First-principles data

When TiN (Fm-3m) (in hydrostatic tension) is calculated with DFT-r2SCAN (remark: run without spin, though a magnetic state lies lower at the highest stress), the Ti-N bond length (most elongated bond) at an average linear strain of 0% is 2.116 Å, the Ti-N bond length (most elongated bond) at an average linear strain of 0.8% is 2.133 Å, the Ti-N bond length (most elongated bond) at an average linear strain of 2% is 2.158 Å and the Ti-N bond length (most elongated bond) at an average linear strain of 4% is 2.200 Å.